{"formula": "SnHg3Se4", "sg": "#31", "xc": "SevenNet-0 (machine-learned potential)", "V/N [Å³ per atom]": 32.4}
{"formula": "ZrSnSe4", "sg": "#82", "case": "antimony replacing tin, on 1 of 5 sublattice sites", "xc": "DFT (r2SCAN)", "substitutional energy [eV]": 1.21}